Computed values

Q: What does TASK on r²SCAN geometries give for 4H-SiC:Cd (P63mc, [Cd] = 3.0×10²¹ cm⁻³, 6.25% of C sites) (charge-neutral periodic doping, hexagonal site bonded to 4 silicon atoms, cell fixed to the undoped r2SCAN lattice, dopant site symmetry 3m, no spin-orbit interaction) (remark: not checked against measurements; the structure may be peculiar to so small a cell; another form is close in energy, and other methods may prefer it)?
A: The mean energy of the Cd p level in the conduction band above the valence band edge is 3.48 eV, the bottom of the Cd p level in the conduction band (above the valence band edge) is 2.75 eV, the top of the Cd-p-derived conduction-band states above the valence band maximum is 4.11 eV, the occupancy of the Cd-derived p level in the CB is 0.0 % and the share on Cd of the Cd p level in the conduction band is 32 %.